First-principles data

OH⁻-induced cleavage of the Si-C bond of Si(OH)$_{3}$-C$_{6}$H$_{5}$ in water (cluster model of an as-deposited or plasma-treated low-k film), 3 added explicit waters, c(etchant) = 1 mol/L, along the associative path by ωB97M-V/SMD//B3LYP-D4 (remark: this method missed its lab check) => electronic energy of the reactant complex relative to the separated reactants -79.7 kJ/mol, electronic energy of the first transition state relative to the separated reactants (Si-O forms) -38.2 kJ/mol, electronic energy of the intermediate relative to the separated reactants (adduct) -62.2 kJ/mol, electronic energy of the second transition state relative to the separated reactants (Si-C breaks and H transfer) 24.7 kJ/mol, electronic energy of the product complex relative to the separated reactants -172.5 kJ/mol
the transition state of the gas-phase protolysis WCl3F2 + HF → WCl2F3 + HCl, doublet path by ωB97X-D3(BJ) => magnitude of the imaginary frequency 613 cm-1, total Hirshfeld charge on the first reactant's atoms 0.05 e, net spin population on the first reactant's atoms 0.97
Sn cluster with 4 atoms on a free-standing MoS$_{2}$ single layer containing V_S at one in 16 top S sites, lowest-energy non-flat-lying structure by r2SCAN+rVV10 (remark: the program warned about an electronic state) => shortest Sn-Sn distance within the cluster 2.77 Å, shortest distance to a surface S atom 2.63 Å, net Bader charge on the cluster 0.93 e, net Hirshfeld spin moment on the cluster 1.4 μB, adhesion energy against the free cluster frozen in this shape (positive if bound) 3.97 eV
amorphous oxide of In and Zn in the atomic ratio 1:2, In atom (bonded to 5 O; to 4 O without the defect; 2.99 Å from the defect) at an O vacancy with one H 3.9 Å away (charge -1; as H on metal; the missing O was bonded to 1 In and 3 Zn; the metals nearest to the vacant site are In at 1.7 Å, Zn at 1.8 Å, In at 2.4 Å, In at 2.5 Å and Zn at 3.2 Å) by HSE06 on r2SCAN geometries (remark: such values missed their lab check, which had only other elements; a learned potential made the glass; it may ionize in a larger cell; metals trap two of the electrons, and in HSE06 such forms are almost never as stable as charge +1; includes a lasting rearrangement of the glass; the sign means little, as η is near 1) => quadrupole coupling C_Q of ¹¹⁵In -272 MHz